DFT results

compound	symmetry	case	theory	result
Mo₄VNb	P2₁/m, #11	(001) biaxial strain, ε∥ = +2.4%, ε⊥ = 0	r2SCAN	nearest-neighbor distance averaged over all atoms 2.695 Å; shortest Nb nearest-neighbour distance 2.787 Å; longest Nb–X distance (X = first-shell neighbor) 3.230 Å
Mo₆NbTa₅	Immm, #71	(100) biaxial strain, ε∥ = -4.5%, ε⊥ = 0	r2SCAN	nearest-neighbor distance averaged over all atoms 2.657 Å; shortest Mo nearest-neighbour distance 2.654 Å; longest Mo–X distance (X = first-shell neighbor) 2.752 Å
1T-PtSe2	P-3m1	+5.4% shear strain between [1-100] and [11-20]	r²SCAN+D3(BJ)	nearest-neighbor distance averaged over all atoms 2.494 Å; shortest Se nearest-neighbour distance 2.494 Å; longest Se–X distance (X = first-shell neighbor) 2.536 Å
α-GeS	-	+5.4% [010]/[001] shear strain	r²SCAN+rVV10	nearest-neighbor distance averaged over all atoms 2.403 Å; shortest S nearest-neighbour distance 2.403 Å; longest S–X distance (X = first-shell neighbor) 2.443 Å
SnZn₄Mn	R3m, #160	lattice parameters set to MnCu₄Sn values	PBEsol	nearest-neighbor distance averaged over all atoms 2.551 Å; average nearest-neighbor distance at the 6-coordinate Zn site 2.427 Å
Ti5Pt	C2/m	on the lattice of V5Pt	PBEsol	nearest-neighbor distance averaged over all atoms 2.567 Å; mean first-shell distance ⟨R⟩ for the Ti site 2.728 Å
Ca₃AsBrCl₂	P4/mmm, #123	lattice parameters set to Ca₃PBrCl₂ values	HSE06	nearest-neighbor distance averaged over all atoms 2.848 Å; average nearest-neighbor distance at the 6-coordinate As site 2.883 Å
Cs3RbK2As2	P3m1	on the lattice of Cs3RbK2Sb2	HSE06	nearest-neighbor distance averaged over all atoms 3.757 Å; average nearest-neighbor distance at the 11-coordinate As site 3.953 Å
Ni₉Ir₂Cr	P4/mmm, #123	lattice parameters set to CrFe₂Ni₉ values	r2SCAN	nearest-neighbor distance averaged over all atoms 2.479 Å; average nearest-neighbor distance at the 12-coordinate Ir site 2.500 Å
Ba3Sr3Pb2SbGe3	C2	+2% biaxial strain in the (010) plane, other dimensions held	r2SCAN	nearest-neighbor distance averaged over all atoms 3.217 Å; shortest Ge nearest-neighbour distance 2.909 Å; longest Ge–X distance (X = first-shell neighbor) 2.935 Å
CuCo₂Ti₃	P4/mmm, #123	+1.5% [001]/[100] shear strain	r2SCAN	nearest-neighbor distance averaged over all atoms 2.557 Å; shortest Co nearest-neighbour distance 2.540 Å; longest Co–X distance (X = first-shell neighbor) 2.582 Å
PbTiGe2O7	C2	on the lattice of CaTiGe2O7	HSE06	nearest-neighbor distance averaged over all atoms 1.798 Å; average nearest-neighbor distance at the 4-coordinate Pb site 2.365 Å